Crystal & Space group & Method & Theoretical band gap [eV] \\
\hline
AsH3 & R3m & DFT-r2SCAN & 4.36 \\
hexagonal RaAuSi (radium gold silicide) & P-6m2 & DFT-r2SCAN & 0.00 \\